Simulation summary

When the (11-20) surface of Rb4BeP2 [R-3m] (5.7 Å film) is calculated with hybrid DFT (HSE06), the electron affinity is 1.06 eV. We ran hybrid DFT (HSE06) on a (11-20)-oriented surface of AuCaSb [P6$_3$mc, #186] (7.0 Å thick film) and found that its electron affinity is 3.66 eV. We ran r2SCAN+D3(BJ)-ATM on a (010)-oriented surface of BaI$_2$O$_6$ [C2/c, #15] (7.9 Å thick film) and found that its electron affinity is 2.99 eV. When a (11-20)-oriented surface of Al$_4$InAs$_4$Sb [R3m, #160] (8.3 Å thick film) is calculated with DFT (PBEsol), the electron affinity is 4.22 eV. When the (100) surface of ScHfTaO6 [P42nm] (4.8 Å film) is calculated with DFT (LDA), the electron affinity is 4.06 eV. When the (11-20) surface of MnNiF6 [R-3] (9.9 Å film) is calculated with hybrid DFT (HSE06), the electron affinity is 8.64 eV. We ran DFT (PBEsol) on a (010)-oriented surface of PdY$_2$Ge [Amm2, #38] (3.9 Å thick film) and found that its electron affinity is 2.17 eV. We ran DFT (r2SCAN) on the (111) surface of Cs2GeBr6 [Fm-3m] (12.3 Å film) and found that its electron affinity is 4.89 eV. We ran DFT (LDA) on a (010) film of Ag$_2$RbCl$_3$ (thickness ≈ 8 Å, indices referred to the ordered cell, Au substituted for the outermost Ag) and found that its electron affinity is 4.61 eV. When a (110)-oriented surface of MoScO$_4$F [C2/m, #12] (10.5 Å thick film) is calculated with hybrid DFT (HSE06), the electron affinity is 4.58 eV. We ran DFT (r2SCAN) on the (010) surface of Ca2PF [Pmmn] (4.2 Å film) and found that its electron affinity is 1.75 eV. When a (010)-oriented surface of In$_2$AgTe$_3$I [Cm, #8] (11.1 Å thick film) is calculated with MS-PBEl, the electron affinity is 4.14 eV.